Simulation summary

We ran r2SCAN+rVV10 on GaCl3 adsorbed on clean (100)-oriented TiN surface (1.16 nm² supercell) (remark: the adsorbed molecule has a nearly broken bond) and found that its closest Cl···Ti contact, Cl of the molecule to Ti of the surface is 2.44 Å, its maximum relative elongation of the molecule's Ga–Cl bonds on adsorption is 27 % and its q_Bader of the adsorbed molecule is -1.44 e.